formula & case & theory & remark & segregation energy relative to the equivalent site in bulk CoSi$_2$ (negative if bound), most stable site [eV] \\
\hline
Cu substituting for Co at the Σ3 (112)[1-10] symmetric tilt grain boundary of fluorite CoSi$_2$ & 0.96 solute atoms per nm² & RPBE & not checked against measurements & -0.22 \\